Simulation summary

When V4Mo5 (space group I4/mmm) is calculated with HSEsol, the calculated band gap is 0.00 eV.